Calculations on outward migration of oxygen at the Si/Ti-terminated (210) surface of TiSi (axes b < c < a, the most weakly bound atom of an adsorbed layer of 5.1 O atoms/nm² (5 per cell), with the others left on the surface, from its most stable site up to 2.15 Å deep to that on the surface) with rev-vdW-DF2 (remark: not checked against measurements; the saddle leads to a state with a displaced host atom) yield an overall electronic energy barrier (w/o ZPVE) of 0.52 eV, a zero-point vibrational energy (ZPVE) correction to the barrier height of -0.02 eV and a kinetic prefactor (300 °C) of 7.2e+12 s⁻¹.